{"formula": "free-standing Hf0.5Zr0.5O2 slab (parent phase: antipolar orthorhombic Pbca, orientation: (011), cation layers: 12)", "case": "indexed on a 10.0 × 5.2 × 5.1 Å cell, Hf and Zr in alternate planes, bare", "xc": "r2SCAN+rVV10", "remark": "not checked against measurements", "effective coordination number in cation layer 1 (counted from the face with the higher vacuum level)": 4.7, "effective coordination number in cation layer 2 (counted from the face with the higher vacuum level)": 6.2, "effective coordination number in cation layer 3 (counted from the face with the higher vacuum level)": 6.8, "effective coordination number in cation layer 4 (counted from the face with the higher vacuum level)": 6.8, "effective coordination number in cation layer 5 (counted from the face with the higher vacuum level)": 6.8, "effective coordination number in cation layer 6 (counted from the face with the higher vacuum level)": 6.9}